BaIrF6 (space group R-3) by r²SCAN -> density 6.43 g/cm³, energy above competing phases -118 meV/atom, cohesive energy 4.53 eV/atom
Zr₂NbC₂ (space group C2/m) by r²SCAN -> density 6.69 g/cm³, energy above competing phases 81 meV/atom, cohesive energy 7.35 eV/atom, states at Fermi level 0.47 per eV per atom
Ce₂Ni₁₂P₇ (space group P6̄) by r²SCAN -> density 7.61 g/cm³, energy above competing phases 28 meV/atom, cohesive energy 4.94 eV/atom, states at Fermi level 0.66 per eV per atom
ordered HgGeAs₀.₅P₁.₅ (space group C2) by r²SCAN -> density 6.42 g/cm³, energy above competing phases 22 meV/atom, cohesive energy 2.71 eV/atom
cadmium metaniobate (space group Pbcn) by r²SCAN -> density 5.84 g/cm³, energy above competing phases -46 meV/atom, cohesive energy 6.05 eV/atom [experiment: density = 5.93 g/cm³ (single crystal, 290 K)]
ordered Cu₂Cd₀.₅Zn₀.₅SnS₄ (space group P4̄2m) by r2SCAN+rVV10 -> density 4.75 g/cm³, energy above competing phases 11 meV/atom, cohesive energy 3.74 eV/atom
Zr₂₇PTe₂₆ (space group P6̄m2) by r²SCAN -> density 7.43 g/cm³, energy above competing phases 15 meV/atom, cohesive energy 5.05 eV/atom, states at Fermi level 0.13 per eV per atom
SrInBi (space group P4/nmm) by r2SCAN+rVV10 -> density 6.33 g/cm³, energy above competing phases 149 meV/atom, cohesive energy 2.96 eV/atom, states at Fermi level 0.38 per eV per atom
BiInS₂ (space group Cmcm) by r2SCAN+rVV10 -> density 6.38 g/cm³, energy above competing phases 182 meV/atom, cohesive energy 3.24 eV/atom, states at Fermi level 0.11 per eV per atom
Li2WO4-IV (space group C2/c) by r²SCAN -> density 6.04 g/cm³, energy above competing phases 7 meV/atom, cohesive energy 5.63 eV/atom
Zr₅NiSb₃ (space group P6₃/mcm) by r²SCAN -> density 7.85 g/cm³, energy above competing phases -38 meV/atom, cohesive energy 5.31 eV/atom, states at Fermi level 0.68 per eV per atom
CuTa₂S₄ (space group P3m1) by optB86b-vdW -> density 7.45 g/cm³, energy above competing phases 27 meV/atom, states at Fermi level 0.35 per eV per atom